First-principles data

Within r2SCAN+D3(BJ), TiTaNb2N4 (P3m1) ((0001) in-plane biaxial strain of +3%, no out-of-plane cell relaxation) is found to have a density of states within about 0.2 eV of the Fermi level of 0.312 states/eV per atom, an energy relative to the unstrained cell of 45.09 meV/atom and a mean in-plane stress, positive in tension of 21.90 GPa.
AlAg (P4/nmm) (lattice fixed to that of AlCu) was studied in PBE, where its density of states within about 0.2 eV of the Fermi level equals 0.193 states/eV per atom and its mean Fermi velocity equals 10.26 10⁵ m/s.
CrTiHfN3 (P3m1) ((0001)-plane biaxial strain: -1%) was studied in PBEsol, where its density of states within about 0.2 eV of the Fermi level equals 0.382 states/eV per atom, its spin polarisation near the Fermi level equals 5.92 % and its largest spin moment on one atom equals 2.495 μB.
Within rSCAN, Ti2SSe3 (P3m1) (remark: doubtful) is found to have a density of states within about 0.2 eV of the Fermi level of 0.182 states/eV per atom.
wurtzite indium bismuthide was studied in r2SCAN (remark: doubtful), where its density of states within about 0.2 eV of the Fermi level equals 0.030 states/eV per atom.
Ti3Nb2N5 (R-3m) (lattice fixed to that of Hf3Nb2N5) was studied in r2SCAN+rVV10, where its density of states within about 0.2 eV of the Fermi level equals 0.468 states/eV per atom.
VPtS4 (P2/m) was studied in rSCAN, where its density of states within about 0.2 eV of the Fermi level equals 0.418 states/eV per atom, its spin polarisation near the Fermi level equals 65.69 % and its largest spin moment on one atom equals 1.315 μB.
Within PBEsol, Co2NiSi6 (P-3m1) (at 8 GPa) is found to have a density of states within about 0.2 eV of the Fermi level of 0.208 states/eV per atom.